Calculated properties

rev-vdW-DF2 run on Al(CH₃CH(CH₂)CH₃)2(ads) on Ni₂Al₃(101̄1) (Al termination) finished: nearest-neighbor distance from adsorbate Al to surface Al = 2.65 Å, shortest adsorbate-to-substrate C–Al bond distance = 2.28 Å, max. Al-C bond length (adsorbate) = 2.17 Å, r_max(C–C), adsorbate-internal bonds = 1.54 Å